DFT results

Q: What does r2SCAN with HSE06's shift give for a-Ge$_{7}$Sb$_{27}$Te$_{66}$ (at.%) (remark: a learned potential made the glass; this method failed a lab check: Tauc gap, between like materials)?
A: The theoretical optical band gap (Tauc) is 0.561 eV.